Calculated properties

PBE run on PtZnAl₄, (100)-oriented film, thickness ≈ 9 Å finished: D(E) averaged from about 0.2 eV below to about 0.2 eV above EF = 0.395 states/eV per atom
PBEsol run on monoclinic Au₃CuSn₄ (100) (C2/m), 5.4-Å-thick slab finished: D(E) averaged from about 0.2 eV below to about 0.2 eV above EF = 0.482 states/eV per atom